Calculated properties

We ran r2SCAN on CoIr₂Te₆ (space group C2/m) and found that its field gradient Vzz (Ir) is 9.41 ×10²¹ V/m² and its field gradient's asymmetry (Ir) is 0.97.
We ran r2SCAN on GdOsIrSi₂ (space group I4̄m2) and found that its field gradient Vzz (Os) is 6.16 ×10²¹ V/m² and its field gradient's asymmetry (Os) is 0.00.
We ran r2SCAN on La₂IrS₅ (space group Pbam) and found that its field gradient Vzz (Ir) is -5.38 ×10²¹ V/m² and its field gradient's asymmetry (Ir) is 0.36.
When BaPt₄Au₈ (space group I4/mmm) is calculated with r2SCAN, the field gradient Vzz (Pt) is -15.9 ×10²¹ V/m² and the field gradient's asymmetry (Pt) is 0.68.